Simulation summary

At the r2SCAN with HSE06 band edges level, Nb_Zr in TiZrPb2O6 in P4mm (remark: further charges may be stable) shows a no. of unpaired electrons for defect charge +1 of 0.00 and a no. of unpaired electrons for defect charge 0 of 1.
According to r2SCAN+rVV10 with HSE06 band edges, Li on Mg's site in NH4MgPO4·6H2O in Pmn21 (remark: further charges may be stable) has a no. of unpaired electrons for defect charge 0 of 1 and a no. of unpaired electrons for defect charge -1 of 0.00.